DFT results

α-cristobalite SiO2(101) surface with 4.9 single silanols/nm², etch step (*NH)(*O)2SiF + CH3F(g) → (*NH)(*O)SiF2 + *OCH3 (CH3F breaking the Si-O back bond; NH in place of one of the site's O neighbours), 1.63 nm² surface cell / HSE06-D3(BJ)//r2SCAN+rVV10 with a ωB97M-V cluster correction (remark: r2SCAN+rVV10 missed its lab check on barriers) / energy barrier from the adsorbed reactants to the transition state 3.46 eV / TS energy relative to isolated reactants 3.05 eV / energy barrier for the reverse reaction 2.00 eV
hexagonal wurtzite Al0.75Sc0.25N with a cation-site Zn fraction of 2.08% and an anion-site O fraction of 2.08%, fully relaxed, single Al35Sc12ZnN47O SQS / r2SCAN+rVV10 / mean BEC of Al perpendicular to c 2.61 e / mean c-axis Born effective charge of Al 2.73 e / mean BEC of Sc perpendicular to c 3.02 e / mean c-axis Born effective charge of Sc 3.24 e / mean BEC of Zn perpendicular to c 1.77 e / mean c-axis Born effective charge of Zn 1.96 e
gas-phase reaction WH2Cp2 → WCp2 + H2 / RPBE//PBE0-D3(BJ) (remark: not checked against measurements) / molar enthalpy of reaction at 298 K 148.6 kJ mol⁻¹
the gas-phase dissociative electron attachment e⁻ + MoSF → MoF + S⁻ / CCSD(T)//ωB97X-D3(BJ) (remark: not checked against measurements; some of this molecule's thresholds have a large triples correction) / thermodynamic threshold (T = 0 K) 2.64 eV
W(110) (clean surface), C atom (in C2H5Zn; bonded to 3 H and C) of reacted ZnEt2 (split into C2H5Zn (on W) and C2H5 (on W)), coverage 0.88 × 10¹⁴ cm⁻² / r2SCAN ΔSCF on r2SCAN+rVV10 geometries (remark: not checked against measurements; other products may be lower) / initial-state part of the C 1s shift (relative to C bonded to 3 H and C in gaseous ZnEt2, after adding the adsorbate-free surface's work function) 0.64 eV
bare Mo(110) slab, reaction Mo(cht)(CO)3 → Mo(cht)(CO)2* + CO* (Mo(cht)(CO)3 = tricarbonyl(cycloheptatriene)molybdenum) at a full inhibitor layer of 3-hexyne (bound by hexyne → C6H9* + ½ H2; 3.3 per nm²), 1.54 nm² supercell / rev-vdW-DF2//r2SCAN+rVV10 (remark: not checked against measurements; a spectator ligand has slipped on or left its metal; an unconfirmed saddle) / ETS relative to the separated reactants 1.86 eV / Ea from the adsorbed state 2.45 eV / transition-state energy difference between the inhibited and uninhibited surfaces (inhibited − uninhibited, each at its best site) 6.80 eV
adsorbed N(CH3)2 on Si/Ti-terminated Ti5Si3(0001) / rev-vdW-DF2 (remark: the program warned about an electronic state) / smallest bond length between C of the adsorbate and Ti of the surface 2.45 Å / smallest bond length between H of the adsorbate and Ti of the surface 2.05 Å / smallest bond length between N of the adsorbate and Ti of the surface 2.18 Å / length of the longest C-H bond within the adsorbed species 1.13 Å / d_C–N of the adsorbed species 1.49 Å
beta-Si3N4 (P63/m), Sb on N's site, charge +1, spin 1/2, on the N site with 3 Si at a mean 1.74 Å, about Cs symmetry, nucleus: Si with 4 N at 1.68 to 1.96 Å, 2.61 Å from the atom with the most spin / PBEsol on HSE06 geometries (remark: this charge is never the stable one; the isotropic part lacks core polarization) / isotropic hyperfine constant a(²⁹Si) -17.9 MHz / anisotropic ²⁹Si hyperfine constant b (A∥ = a + 2b) -11.5 MHz